When the (103) face of Zr-Al compound ZrAl$_3$ in I4/mmm (outer planes as cut: Zr/Al/Zr/Al at depths of 0.0/0.5/0.9/1.3 Å, axes: 4.0 × 4.0 × 17.3 Å) is calculated with rev-vdW-DF2 (remark: not checked against measurements), the surface energy per unit area (at mid-range chemical potentials) is 2.42 J m-2, the surface energy per unit area (Al-poor limit) is 2.24 J m-2 and the surface energy per unit area (Al-rich limit) is 2.59 J m-2. When tantalum in an interstitial position in cubic BAs in F$\bar{4}$3m is calculated with hybrid DFT (HSE06), the minimum Ta–B interatomic distance in charge state +2 is 2.10 Å, the minimum Ta–B interatomic distance in charge state +1 is 2.11 Å, the minimum Ta–B interatomic distance in charge state 0 is 2.11 Å and the minimum Ta–B interatomic distance in charge state -1 is 2.12 Å.